Calculated properties

GGA-PBEsol gives ordered Sn0.25Si0.5Ge0.25O2 (Pmmm, #47) (remark: doubtful: the cell and its end members may not have kept one structure) an energy of mixing from SnSi3O8 and SnGe3O8 in the Pmmm structure of 35.69 meV/atom.
GGA-PBEsol predicts that Ga substituting for Hg in HgZnSe2 (R3m) (under -1% of biaxial strain in the (0001) plane ({111} on the underlying cubic axes), 1 in 7) (remark: doubtful) has a substitution energy of -0.30 eV.
GGA-PBEsol gives B8As3PSb4 (I-4m2, #119) a volume of 15.4 Å³/atom.
r²SCAN gives the (11-20) surface of Si2GeSn (P3m1) (6.2 Å film, hydrogen-capped) (remark: doubtful: it includes the strain energy of another functional's geometry) a surface energy relative to the bulk and H2 molecules of 0.201 J/m².
GGA-PBE predicts that a (100) film of CoAl (about 8 Å thick (on the ordered crystal's own axes)) has a lattice constant a of 3.606 Å, a lattice constant b of 5.063 Å, a mean distance to the nearest neighbour of 2.435 Å and a height between the outermost atoms of 6.901 Å.
WC gives the (11-20) surface of Cd2PCl (R3m) (6.5 Å film) an ionization energy of 5.39 eV.
LDA gives the (010) facet of Cd2CaC3N6 (C2/m, #12) (10.7 Å film) an ionization energy of 5.65 eV.
GGA-PBE predicts that the (11-20) facet of ordered In0.5Ga0.5As (R3m, #160) (4.2 Å film) has a surface energy of 0.36 J/m2.
GGA-PBE gives P_O in rutile germanium oxide (1 in 16) a net spin moment of the cell of 0.969 μB and a largest spin moment on one atom of 0.332 μB.
PBE+D3(BJ) predicts that the (110) facet of CsKO (cesium potassium oxide) (F-43m, #216) (4.7 Å film) has an electron affinity of 1.24 eV.
GGA-PBEsol predicts that spinel Rh2MgO4 has a calculated widest gap near the Fermi level of 1.044 eV and a calculated gap between filled and empty levels of 1.044 eV.
GGA-PBEsol gives S_F (next to 3 Sn and 1 Sr) in SrSnF4 (strontium tin fluoride) (R-3m, #166) (1 in 16) a net spin moment of the cell of 1 μB and a largest spin moment on one atom of 0.266 μB.
r²SCAN predicts that a neutral Y vacancy (site 1 of 2) in Y2Ga2AlInN6 (P1) (36-atom cell) has a net spin moment of the cell of 3 μB and a largest spin moment on one atom of 0.615 μB.
r²SCAN gives the (100) surface of Sr2ZrSnO6 (P4/mbm) (11.6 Å film) an ionization energy of 6.25 eV.
PBE+D3(BJ) gives a 2D sheet of WNbS2Se2 (Cm, #8) (1 layer) a cleavage energy of 0.61 J/m2.
MACE-MPA-0 (machine-learned potential) predicts that O_i⁰ in Si2N2O (disilicon dinitride oxide) (Cmc21, #36) (30-atom cell, from the pure elements) has a formation energy of 1.44 eV.
r²SCAN predicts that the (100) surface of NbNiAl2 (I-4m2) (9.4 Å film) (remark: doubtful: it includes the strain energy of another functional's geometry) has a surface energy of 1.93 J/m2.
PBE+D3(BJ) predicts that Cu_i⁰ in Ga3PAsSb (P3m1, #156) (24-atom cell, from the pure elements) (remark: doubtful: it includes the strain energy of another functional's geometry) has a formation energy of 2.12 eV.
GGA-PBEsol gives Lu substituting for Sr in Sr2NiTeO6 (I4/m) (1 in 6) (remark: not the ground state) a lattice constant a of 5.561 Å, a lattice constant c of 7.939 Å, a mean distance from the doped site to its 8 nearest neighbours of 2.489 Å and a change in volume per atom of 0.013 %.
GGA-PBEsol predicts that the (110) surface of AlN (F-43m) (4.6 Å film) has a surface energy of 2.53 J/m2.
PET-OMAD-S (machine-learned potential) predicts that the Rh-Au-Pb compound RhAuPb4 (I422, #97) has a formation energy of -0.05 eV/atom.
GGA-PBE gives Ge_Ga in In2GaTe3 (indium gallium telluride) (P-3m1, #164) (1 in 4) a density of states within about 0.4 eV of the Fermi level of 0.442 states/eV per atom.
PBE+D3(BJ) predicts that a 2D sheet of monoclinic indium(II) selenide (C2/m, #12) (1 layer) has a cleavage energy of 0.46 J/m2.
PET-OMAD-S (machine-learned potential) gives Zr3WRu2Si3 (zirconium tungsten ruthenium silicide) (Amm2, #38) a shear modulus (Hill average) of 98.25 GPa, a Young's modulus (Hill average) of 250.5 GPa, a Poisson's ratio (Hill average) of 0.275, a longitudinal speed of sound in a polycrystal of 6.036 km/s, a transverse speed of sound in a polycrystal of 3.364 km/s and an elastic Debye temperature of 444.3 K.